Within rev-vdW-DF2//r2SCAN+rVV10, MoOF4 adsorbed on methylated amorphous SiO2 (a model of SiOCH), with 2.8 Si-CH3 and 1.4 OH per nm² (1.45 nm² cell) (remark: not checked against measurements; one patch of a glass that a learned potential made; the slab may have a lower form) is found to have a molecular adsorption energy (negative if bound) of -0.70 eV. Tetrakis(tert-butoxo)hafnium adsorbed on a full inhibitor layer of 3-hexyne (bound by hexyne → C6H9* + ½ H2; 3.4 per nm²), less one molecule per cell, on W (110), bare (A = 1.48 nm² per cell) was studied in rev-vdW-DF2//r2SCAN+rVV10 (remark: not checked against measurements; its electronic state is in doubt), where its molecular adsorption energy (negative if bound) equals -0.88 eV. Tetrakis(dimethylamido)hafnium adsorbed on a full inhibitor layer of hexanethiol (bound by HexSH → C6H13S* + ½ H2; 5.7 per nm²) on Ru (0001), bare (A = 1.57 nm² per cell) was studied in optB88-vdW//r2SCAN+rVV10 (remark: not checked against measurements), where its molecular adsorption energy (negative if bound) equals -0.67 eV. Within HSE06-D3(BJ)//r2SCAN+rVV10, MoO2Cl2 adsorbed on a full inhibitor layer of hexafluoroacetylacetone (enol) (bound by Hhfac + NH2* → C5HO2F6* + NH3; 1.7 per nm²), less one molecule per cell, on amorphous Si3N4 film surface with NH2 and NH site densities of 4.3 and 4.3 nm⁻², respectively (A = 1.16 nm² per cell) (remark: not checked against measurements; one patch of a glass that a learned potential made; the slab has a lower form) is found to have a molecular adsorption energy (negative if bound) of -1.37 eV. Within optB88-vdW//r2SCAN+rVV10, MoCl5 adsorbed on a full inhibitor layer of 1,2,4-triazole (bound by triazole + OH* → C2H2N3* + H2O; 2.7 per nm²), less one molecule per cell, on OH-terminated amorphous Al2O3 (7.2 OH nm⁻²) (A = 1.11 nm² per cell) (remark: not checked against measurements; includes a rearrangement of the surface; one patch of a glass that a learned potential made; the slab has a lower form) is found to have a molecular adsorption energy (negative if bound) of -1.84 eV. Within rev-vdW-DF2//r2SCAN+rVV10, bis(cyclopentadienyl)cobalt adsorbed on a full inhibitor layer of acetylacetone (enol) (bound by Hacac → C5H7O2* + ½ H2; 2.7 per nm²) on Cu (111), bare (A = 1.48 nm² per cell) (remark: not checked against measurements; the inhibitors move aside, over an unknown barrier) is found to have a molecular adsorption energy (negative if bound) of -0.66 eV. Within HSE06-D3(BJ)//r2SCAN+rVV10, H2O adsorbed on a full inhibitor layer of butanethiol (bound by BuSH + OH* → C4H9S* + H2O; 3.3 per nm²) on OH-terminated amorphous HfO2 (6.7 OH nm⁻²) (A = 1.19 nm² per cell) (remark: r2SCAN+rVV10 missed its lab check on layers' densities and losses; one patch of a glass that a learned potential made) is found to have a molecular adsorption energy (negative if bound) of -0.55 eV. Tricarbonyl(1,3-cyclohexadiene)ruthenium adsorbed on a full inhibitor layer of butanethiol (bound by BuSH → C4H9S* + ½ H2; 5.6 per nm²), less one molecule per cell, on pristine (100) surface of TiN (A = 1.78 nm² per cell) was studied in optB88-vdW//r2SCAN+rVV10 (remark: not checked against measurements; the reference layer relaxed to a lower form), where its molecular adsorption energy (negative if bound) equals -0.71 eV.